Crystal  Symmetry  System  Functional  Remark  Result
4H-CSi  -  Pd_C, 4H polytype, C(h) site, q = +2, no phonon-carrier scattering, defect concentration 1×10²⁰ cm⁻³, directionally averaged  HSE06 (partly with r2SCAN force constants) + T-matrix and Boltzmann transport  the same calculation in r2SCAN missed its lab check on dopants that give free carriers; from a small supercell, whose images affect the defect strongly  phonon thermal conductivity at 300 K with the defect's mass mismatch but unchanged force constants 173 W/m-K
MgO  -  Sr_Mg, 1 × 10²⁰ neutral defects per cubic centimeter  r2SCAN + T-matrix and Boltzmann transport  this method missed its lab check  lattice thermal conductivity at 300 K with a boundary scattering length of 20 nm 16.0 W/m-K; lattice thermal conductivity at 300 K with a boundary scattering length of 100 nm 24.1 W/m-K; lattice thermal conductivity at 300 K with a boundary scattering length of 1000 nm 31.7 W/m-K
AlN  -  Mg_i, direction-averaged, q = +2, n_def = 1e20 cm⁻³, carrier-phonon scattering not included  HSE06 (partly with r2SCAN force constants) + T-matrix and Boltzmann transport  the same calculation in r2SCAN missed its lab check on dopants that give free carriers; the defect's scattering is probably a little low  κ_L (300 K, massless defect, IFC perturbation only) 195 W/m-K
Si  -  S_Si, q = +2, defect density 1×10²⁰ cm⁻³, without phonon-carrier scattering  PBEsol (partly with r2SCAN force constants) + T-matrix and Boltzmann transport  the same calculation in r2SCAN missed its lab check on dopants that give free carriers; from a small supercell, whose images affect the defect strongly  phonon thermal conductivity at 300 K with the defect's mass mismatch but unchanged force constants 130 W/m-K; phonon thermal conductivity at 300 K with defect-induced force-constant changes but no mass difference 107 W/m-K
sapphire (Al2O3)  -  Br_O, direction-averaged, q = +1, n_def = 1e20 cm⁻³, carrier-phonon scattering not included  HSE06 (partly with r2SCAN force constants) + T-matrix and Boltzmann transport  the same calculation in r2SCAN missed its lab check on dopants that give free carriers  phonon thermal conductivity at 300 K with the defect's mass mismatch but unchanged force constants 30.9 W/m-K
AsGa  -  P_i, q = +1, defect density 1×10²⁰ cm⁻³, without phonon-carrier scattering  HSE06 (partly with r2SCAN force constants) + T-matrix and Boltzmann transport  the same calculation in r2SCAN missed its lab check on dopants that give free carriers; the defect's scattering is probably a little low; from a small supercell, whose images affect the defect strongly  κ_L (300 K, massless defect, IFC perturbation only) 18.4 W/m-K
zinc-blende GeSi  F-43m, no. 216  Hf_Si, modeled as ordered, uncharged defect  r2SCAN + T-matrix and Boltzmann transport  this method missed its lab check; rough, as it's largely extrapolated to long waves; the real, disordered material conducts heat much less well  lattice part of the thermal conductivity at 300 K with 1 × 10²¹ defects per cm³ 10.3 W/m-K
GaInO4Zn  R3m, no. 160  Sn_Zn, ordered cell, q = +2, no phonon-electron scattering, isotropic average  PBEsol (partly with r2SCAN force constants) + T-matrix and Boltzmann transport  the same calculation in r2SCAN missed its lab check on dopants that give free carriers; the defect's scattering is probably a little low; the real, disordered material conducts heat much less well  k_L (300 K, defect conc. 1e17 cm⁻³) 23.2 W/m-K; κ_L at 300 K with 1 × 10¹⁸ defects/cm³ 23.2 W/m-K; lattice thermal conductivity at 300 K for a defect concentration of 1 × 10¹⁹ cm⁻³ 22.8 W/m-K; lattice contribution to the thermal conductivity at 300 K with 1 × 10²⁰ defects per cm³ 20.3 W/m-K; lattice part of the thermal conductivity at 300 K with 1 × 10²¹ defects per cm³ 13.0 W/m-K
BN  F-43m  Cl on N's site, charge +2, no free-carrier scattering, 1e20 defects/cm³  r2SCAN + T-matrix and Boltzmann transport  this method missed its lab check on dopants that give free carriers; the defect's scattering is probably a little low  lattice thermal conductivity at 300 K with a boundary scattering length of 20 nm 55.1 W/m-K; lattice thermal conductivity at 300 K with a boundary scattering length of 100 nm 133 W/m-K; lattice thermal conductivity at 300 K with a boundary scattering length of 1000 nm 258 W/m-K
cubic diamond (C)  -  Si_i, neutral defect with 2 unpaired electrons, concentration 1 × 10²⁰ cm⁻³  PBEsol (partly with r2SCAN force constants) + T-matrix and Boltzmann transport  the same calculation in r2SCAN missed its lab check; leaves out scattering by the defect's spin or reorientation; from a small supercell, whose images affect the defect strongly  lattice thermal conductivity at 300 K with a boundary scattering length of 20 nm 58.1 W/m-K; lattice thermal conductivity at 300 K with a boundary scattering length of 100 nm 140 W/m-K; lattice thermal conductivity at 300 K with a boundary scattering length of 1000 nm 264 W/m-K
AlAs  -  arsenic vacancies, +3 charge state, excluding phonon scattering by free carriers  HSE06 (partly with r2SCAN force constants) + T-matrix and Boltzmann transport  the same calculation in r2SCAN missed its lab check on dopants that give free carriers; the defect's scattering is probably a little low; a lower structure may have been missed; this charge state may not be the stable one  k_L (300 K, defect conc. 1e17 cm⁻³) 99.3 W/m-K; κ_L at 300 K with 1 × 10¹⁸ defects/cm³ 92.7 W/m-K; lattice thermal conductivity at 300 K for a defect concentration of 1 × 10¹⁹ cm⁻³ 60.7 W/m-K; lattice contribution to the thermal conductivity at 300 K with 1 × 10²⁰ defects per cm³ 21.8 W/m-K; lattice part of the thermal conductivity at 300 K with 1 × 10²¹ defects per cm³ 6.73 W/m-K
wurtzite GaN  P63mc  Rh on Ga's site, charge +2, no free-carrier scattering, 1e20 defects/cm³, averaged over directions  r2SCAN + T-matrix and Boltzmann transport  this method missed its lab check on dopants that give free carriers; the defect's scattering is probably a little low  phonon thermal conductivity at 300 K with defect-induced force-constant changes but no mass difference 154 W/m-K
bixbyite In2O3  Ia-3, no. 206  Si_In, In site with S6 symmetry, charge state +1, free-carrier scattering neglected  r2SCAN + T-matrix and Boltzmann transport  this method missed its lab check on dopants that give free carriers; the defect's scattering is probably a little low  k_L (300 K, defect conc. 1e17 cm⁻³) 13.4 W/m-K; κ_L at 300 K with 1 × 10¹⁸ defects/cm³ 13.4 W/m-K; lattice thermal conductivity at 300 K for a defect concentration of 1 × 10¹⁹ cm⁻³ 13.3 W/m-K; lattice contribution to the thermal conductivity at 300 K with 1 × 10²⁰ defects per cm³ 12.3 W/m-K; lattice part of the thermal conductivity at 300 K with 1 × 10²¹ defects per cm³ 8.71 W/m-K
β-N4Si3  P6_3/m, no. 176  Ga_Si, charge state -1, free-carrier scattering neglected, directionally averaged  r2SCAN + T-matrix and Boltzmann transport  this method missed its lab check on dopants that give free carriers; the defect's scattering is probably a little low; this method makes the pure crystal's conductivity far too high  k_L (300 K, defect conc. 1e17 cm⁻³) 204 W/m-K; κ_L at 300 K with 1 × 10¹⁸ defects/cm³ 200 W/m-K; lattice thermal conductivity at 300 K for a defect concentration of 1 × 10¹⁹ cm⁻³ 170 W/m-K; lattice contribution to the thermal conductivity at 300 K with 1 × 10²⁰ defects per cm³ 93.8 W/m-K; lattice part of the thermal conductivity at 300 K with 1 × 10²¹ defects per cm³ 38.5 W/m-K
AsIn  -  Sn_As, q = -1, defect density 1×10²⁰ cm⁻³, without phonon-carrier scattering  PBEsol (partly with r2SCAN force constants) + T-matrix and Boltzmann transport  the same calculation in r2SCAN missed its lab check on dopants that give free carriers; the host's gap nearly or wholly closes in this functional  phonon thermal conductivity at 300 K with the defect's mass mismatch but unchanged force constants 19.1 W/m-K
wurtzite InN  P63mc  averaged over directions  PBEsol (partly with r2SCAN force constants) + Boltzmann transport (3- and 4-phonon and isotope scattering)  the host's gap nearly or wholly closes in this functional; only informally compared with measurements  lattice thermal conductivity at 300 K with a boundary scattering length of 20 nm 12.3 W/m-K; lattice thermal conductivity at 300 K with a boundary scattering length of 100 nm 33.9 W/m-K; lattice thermal conductivity at 300 K with a boundary scattering length of 1000 nm 76.7 W/m-K
monoclinic O2Zr  P2_1/c, no. 14  C_Zr, direction-averaged, neutral vacancy-interstitial-type complex with carbon off-center  PBEsol (partly with r2SCAN force constants) + T-matrix and Boltzmann transport  the same calculation in r2SCAN missed its lab check; the host's anharmonic force constants fit less well than usual  k_L (300 K, defect conc. 1e17 cm⁻³) 10.7 W/m-K; κ_L at 300 K with 1 × 10¹⁸ defects/cm³ 10.7 W/m-K; lattice thermal conductivity at 300 K for a defect concentration of 1 × 10¹⁹ cm⁻³ 10.3 W/m-K; lattice contribution to the thermal conductivity at 300 K with 1 × 10²⁰ defects per cm³ 8.10 W/m-K; lattice part of the thermal conductivity at 300 K with 1 × 10²¹ defects per cm³ 4.03 W/m-K
cassiterite (O2Sn)  -  Ca_Sn, direction-averaged, q = -2, n_def = 1e20 cm⁻³, carrier-phonon scattering not included  HSE06 (partly with r2SCAN force constants) + T-matrix and Boltzmann transport  the same calculation in r2SCAN missed its lab check on dopants that give free carriers  phonon thermal conductivity at 300 K with the defect's mass mismatch but unchanged force constants 42.1 W/m-K
InP  -  Nb_In, neutral defect with 2 unpaired electrons, concentration 1 × 10²⁰ cm⁻³  PBEsol (partly with r2SCAN force constants) + T-matrix and Boltzmann transport  the same calculation in r2SCAN missed its lab check; leaves out scattering by the defect's spin or reorientation; from a small supercell, whose images affect the defect strongly  phonon thermal conductivity at 300 K with the defect's mass mismatch but unchanged force constants 45.6 W/m-K; phonon thermal conductivity at 300 K with defect-induced force-constant changes but no mass difference 31.8 W/m-K
β-Ga2O3  C2/m, no. 12  Mg_Ga, octahedral Ga site, -1 charge state, phonon-carrier scattering neglected, defect concentration 1×10²⁰ cm⁻³, lattice parameters b < c < a  r2SCAN + T-matrix and Boltzmann transport  this method missed its lab check on dopants that give free carriers; the defect's scattering is probably a little low  κ_L along a at 300 K 13.8 W/m-K; phonon thermal conductivity in the b direction at 300 K 22.1 W/m-K; lattice contribution to the thermal conductivity normal to both the a and b axes at 300 K 17.8 W/m-K
wurtzite BeO  P6_3mc, no. 186  Mg_Be, uncharged defects at 1E20/cm3, mean over crystal directions  HSE06 (partly with r2SCAN force constants) + T-matrix and Boltzmann transport  the same calculation in r2SCAN missed its lab check  lattice thermal conductivity at 300 K with a boundary scattering length of 20 nm 46.9 W/m-K; lattice thermal conductivity at 300 K with a boundary scattering length of 100 nm 105 W/m-K; lattice thermal conductivity at 300 K with a boundary scattering length of 1000 nm 168 W/m-K